Simulation summary

Task: estimate the HSE06 result for a substitutional silicon dopant in trigonal tellurium (atoms exchanged with reservoirs of the pure elements) (remark: an unsure finite-size correction; not converged with the cell's size; not checked against measurements).
Answer: formation energy with Fermi level at valence band top (charge 0) 1.43 eV

Q: What does r2SCAN with HSE06 band edges give for lead incorporated on the zirconium sublattice in polar orthorhombic zirconium(IV) oxide (growth conditions chosen to minimise the dopant's formation energy, chemical potentials of -1.39 eV (Pb) and -8.99 eV (Zr) referenced to the elements) (remark: not checked against measurements)?
A: The formation energy with Fermi level at valence band top (charge 0) is 1.05 eV, the formation energy with Fermi level at valence band top (charge -1) is 4.13 eV, the formation energy with Fermi level at valence band top (charge -2) is 6.95 eV and the formation energy with Fermi level in mid gap is 1.05 eV.

Task: estimate the r2SCAN with HSE06 band edges + a polaron self-interaction correction result for interstitial P in zinc-blende AlAs (F-43m) (in the growth that favours it most, with chemical potentials relative to the elements of -0.24 eV for P) (remark: a lower state may be missing; not checked against measurements).
Answer: formation energy with Fermi level at valence band top (charge 0) 3.48 eV and formation energy with Fermi level in mid gap 3.48 eV

Q: What does r2SCAN with HSE06 band edges give for an interstitial argon atom in ZnO (zinc monoxide) (under the most favourable growth conditions for the dopant, Δμ_Ar = 0 eV relative to the elemental phase) (remark: a lower state may be missing; not checked against measurements)?
A: The formation energy with Fermi level at valence band top (charge 0) is 5.21 eV and the formation energy with Fermi level in mid gap is 5.21 eV.

Task: estimate the r2SCAN with HSE06 band edges result for C on Ti's site in tetragonal BaTiO3 (P4mm) (in the growth that favours it most, with chemical potentials relative to the elements of 0 eV for C and -4.82 eV for Ti) (remark: the perfect host is probably unstable at 0 K; not checked against measurements).
Answer: formation energy with Fermi level at valence band top (charge +3) 0.16 eV, formation energy with Fermi level at valence band top (charge 0) 2.14 eV and formation energy with Fermi level in mid gap 2.14 eV

Q: What does r2SCAN with HSE06 band edges give for nickel incorporated on the aluminum sublattice in YAG (yttrium aluminium garnet) (Ia-3d) (Wyckoff 16a site with 6 O neighbours, mean distance 1.92 Å, under the most favourable growth conditions, Δμ_Ni = -1.31 eV and Δμ_Al = -6.84 eV relative to the elemental phases) (remark: the defect may not keep this charge in a larger cell; not checked against measurements)?
A: The formation energy with Fermi level at valence band top (charge -2) is 10.19 eV.

Task: estimate the r2SCAN with HSE06 band edges result for an interstitial titanium atom in B-diniobium pentoxide (under the most favourable growth conditions for the dopant, Δμ_Ti = -3.62 eV relative to the elemental phase) (remark: a lower state may be missing; not checked against measurements).
Answer: formation energy with Fermi level at valence band top (charge +4) -12.52 eV and formation energy with Fermi level in mid gap -4.40 eV

Q: What does r2SCAN+rVV10 with HSE06 band edges give for an interstitial titanium atom in GaSb (gallium(III) antimonide) (under the most favourable growth conditions for the dopant, Δμ_Ti = -1.04 eV relative to the elemental phase) (remark: an unsure finite-size correction; a lower state may be missing; the defect may not keep this charge in a larger cell; not checked against measurements)?
A: The formation energy with Fermi level at valence band top (charge +3) is 2.12 eV.